Computed values

a calculation of effective masses (r2SCAN on HSE06's structure, without spin-orbit coupling) gives KAcO2 [R-3m] an averaged hole mass from the r2SCAN meta-GGA of 2.00 mₑ, an electron density-of-states effective mass of 0.40 mₑ, an electron effective mass in the lightest direction of 0.39 mₑ, a largest principal value of the conduction-band effective mass tensor of 0.44 mₑ, a CB to CB+1 separation ΔE at the CBM k-point of 2.90 eV and a hole DOS mass of 5.60 mₑ.
r2SCAN+rVV10 gives KBa2SbS4 [Cm] a theoretical density of 3.76 g cm⁻³ and an atomization energy per atom of 4.22 eV per atom.
r²SCAN predicts that inverse perovskite La3InN has an E_f of -1.04 eV per atom.
r²SCAN gives Zn2Pt3O8 [C2/m] a computed smallest valence-to-conduction band separation at the same k-point of 1.64 eV.
at 0 K, the Pockels tensor gives double perovskite Ca2AlNbO6 a maximum rij^S of 0.00 pm/V, a maximum ratio of clamped n³r to the dielectric constant in the field direction of 0.00 pm/V and a maximum clamped electro-optic figure of merit n³r of 0.0 pm/V.
DD-r2SCANH with spin-orbit coupling predicts that LaF3 [P63/mmc] has a computed band gap of 12.09 eV. Experimentally, LaF3 (P-3c1) has a band gap of 9.7 eV.
HSE gives Sb2AsS2 [C2/m] a computed smallest valence-to-conduction band separation at the same k-point of 0.69 eV.
r2SCAN+D4 predicts that SbNF8 [P1] has a theoretical density of 3.34 g cm⁻³.